Calculated properties

methylated amorphous SiO₂ with 2.8 Si-CH₃/nm² and 1.4 OH/nm² (model of SiOCH), reaction O-H* + Ru(EtCp)2 → O-Ru(EtCp)* + EtCpH (Ru(EtCp)2 = bis(ethylcyclopentadienyl)ruthenium) at a full inhibitor layer of butyltrihydroxysilane (bound by Si(nBu)(OH)3 → SiC4H11O3* + H*; 2.8 per nm²), less one molecule per cell,, 1.45 nm² surface unit cell, gas-phase pressure of 10 Pa | transition-state theory on optB88-vdW//r2SCAN+rVV10 (remark: not checked against measurements; one patch of a glass that a learned potential made; the slab may have a lower form; with estimated vibrations) | log10 of the site-normalized net reaction rate in s⁻¹ at 150 °C, with competing channels neglected -19.2 | log10 of the site-normalized net reaction rate in s⁻¹ at 250 °C, with competing channels neglected -15.8 | log10 of the site-normalized net reaction rate in s⁻¹ at 350 °C, with competing channels neglected -13.4